Calculated properties

Formula, Symmetry, Method, DOS within ~0.2 eV of EF [states/eV per atom], Mean magnitude of the group velocity on the Fermi surface [10⁵ m/s], GH [GPa], Hill Young's modulus EH [GPa], Elastic stiffness coefficient c11 [GPa], Elastic stiffness coefficient c12 [GPa]
ZnSc2Hf, P4/mmm, DFT (PBEsol), 1.033, 2.259, 43.23, 109.9, 128.3, 48.80